Computed values

DD-r2SCAN gives Se on O's site in monoclinic HfO2 (P21/c) (on the O site with 4 Hf neighbours at a mean 2.20 Å, net spin 0 μB at charge +4 and 1 μB at charge +3, in a metastable form at charge +3) (remark: it has rearranged away from the named sites; one charge is never the lowest (negative U); an unsure charge correction; the host also self-traps holes; such values missed their lab check) a FWHM at 0 K of the luminescence from hole capture by a centre of charge +3 of 0.58 eV.
r²SCAN gives the F–vacancy complex (F(C)–V(Si)) in 4H-SiC (at the h site of Si and the k site of C, spin moment 1 μB in charge state +2 and 2 μB in charge state +1) (remark: may be a broken-symmetry spin state; such values missed their lab check) an emission linewidth at 0 K for electron capture by the +2 charge state of 0.33 eV.
HSE06 predicts that interstitial Ir (Irᵢ) in sapphire (Al₂O₃) (spin-polarized, total moment 1 μB at charge state +2 and 0 μB at charge state +1) (remark: such values missed their lab check) has an emission linewidth at 0 K for electron capture by the +2 charge state of 0.62 eV and a FWHM at 0 K of the luminescence from hole capture by a centre of charge +1 of 0.66 eV.
HSE06 predicts that Bi on Si's site next to Zn on Si's site in diamond cubic Si (Fd-3m) (net spin 1 μB at charge 0 and 0 μB at charge -1) (remark: such values missed their lab check) has an emission linewidth at 0 K for electron capture by the 0 charge state of 0.14 eV and a FWHM at 0 K of the luminescence from hole capture by a centre of charge -1 of 0.06 eV.
r²SCAN gives vanadium replacing Si in beta-Si₃N₄ (spin-polarized, total moment 1 μB at charge state 0 and 2 μB at charge state -1) (remark: such values missed their lab check) an emission linewidth at 0 K for electron capture by the 0 charge state of 0.58 eV and a FWHM at 0 K of the luminescence from hole capture by a centre of charge -1 of 0.57 eV.
r²SCAN gives Co on Ga's site in wurtzite GaN (P63mc) (net spin 4 μB at charge 0 and 3 μB at charge -1) (remark: such values missed their lab check) an emission linewidth at 0 K for electron capture by the 0 charge state of 0.40 eV and a FWHM at 0 K of the luminescence from hole capture by a centre of charge -1 of 0.40 eV.
DD-r2SCAN gives Pt on Si's site in alpha-quartz SiO2 (P3221) (net spin 1 μB at charge -1 and 0 μB at charge -2, in a metastable form at charge -2) (remark: such values missed their lab check) an emission linewidth at 0 K for electron capture by the -1 charge state of 0.60 eV and a FWHM at 0 K of the luminescence from hole capture by a centre of charge -2 of 0.58 eV.
HSE06 gives an oxygen divacancy (V(O)–V(O)) in β-Ga₂O₃ (C2/m) (O sites with 3 Ga ligands, mean bond length 1.91 Å, and 3 Ga ligands, mean bond length 1.87 Å, net spin moment 0 μB when the charge is +2 and 1 μB when it is +1) (remark: one charge is never the lowest (negative U); the host also self-traps holes; such values missed their lab check) a FWHM at 0 K of the luminescence from hole capture by a centre of charge +1 of 0.47 eV.